rhombohedral lanthanum aluminate [R-3c, rhombohedral], Sr–F defect pair (Sr_{La}–F_{O}), lowest-energy structure taken separately for each charge by HSE (remark: rough, as the host's stress is far from linear; depends on the cell's size; it may have changed its form; not checked against measurements) -> change in formation energy at +1% strain under uniaxial stress along [100] in the most favourable orientation (charge 0) 109 meV